First-principles data

Compound & System & Method & Remark & Tensile (+) or compressive (−) surface stress along the cell's 6.73 Å axis [N/m] & Surface stress perpendicular to the 6.73 Å cell edge (tensile positive) [N/m] & Unsigned shear surface stress along the cell's 6.73 Å side [N/m] \\
\hline
a free-standing (-111) film of 5 cation layers cut from monoclinic (P21/c) Hf0.5Zr0.5O2 & Hf and Zr in alternate planes, with 3 HCl taken up on each face per 44 Å² cell & r²SCAN+rVV10 & not checked against measurements & -2.78 & -2.93 & 0.42 \\